{"formula": "Zn₅Hg₃S₈", "sg": "Pm, #6", "case": "neutral vacant sulfur site (site 7 of 8), 32-atom cell, chemical potentials of the pure elements", "xc": "r2SCAN+rVV10", "E_form [eV]": 2.51}